At the MACE-MPA-0 (machine-learned potential) level, IrNi5Zn4 (101) [P4/mmm] (5.2 Å thick film) (remark: doubtful: the cells may differ in a second way, such as a distortion that only some of them made, so their differences needn't come from the stated change) shows a surface formation energy of 1.8 J m-2.

At the DFT (LDA) level, neutral antisite cadmium on the indium sublattice (site 2 of 2) in CdIn2SnO6 [R3] (30 atoms/cell) shows a net spin magnetisation per cell of 1 μB and a highest spin magnetic moment among all atomic sites of 0.157 μB.